Within r²SCAN, VW4Bi intermetallic (P4/nmm, no. 129) is found to have a formation energy of 0.03 eV per atom. Within r²SCAN+rVV10, F1 H1 Mg9 O11 Zn2 (P2/m, no. 10) is found to have an electrons' distance to the next band at their edge of 0.25 eV, a holes' least distance to the next band, among the states near their edge of 0.00 eV, a hole mass in the lightest direction of 2.17 mₑ, a distance from the holes' edge to the other spin's of 0.00 eV and a holes' distance to the next band at their edge of 0.00 eV.